Calculated properties

- CsRu(PO4)2 (space group C2/m): r2SCANh atomic volume 15 Å3/atom
- Sr2MnZrO6 (space group C2/m): r2SCAN atomic volume 12 Å3/atom
- BeTa2O6 (space group P42/mnm): r2SCAN atomic volume 10 Å3/atom
- Mg3Mn2VO6 (space group C2/m): PBE+U atomic volume 10 Å3/atom